Computed values

Y2RuNi3Si4 (space group P-4m2, No. 115), Mn atom occupying a Ni lattice site (4-fold site), 1 in 12 | r²SCAN+rVV10 | substitution energy: 0.60 eV
Hf3Co4Ge4 (space group C2/m, No. 12), Ti atom occupying a Hf lattice site (6-fold site), 1 in 9 | optB88-vdW (remark: doubtful: it includes the strain energy of another functional's geometry) | substitution energy: 0.31 eV
Hf2RhAl3 (space group R-3m, No. 166), Fe atom occupying a Rh lattice site, 1 in 4 | r2SCAN | substitution energy: 1.76 eV
RuRhCoAl3 (space group P4mm, No. 99), Ge atom occupying an Al lattice site (next to 4 Rh and 4 Ru), 1 in 12 | HSE06 | substitution energy: 0.83 eV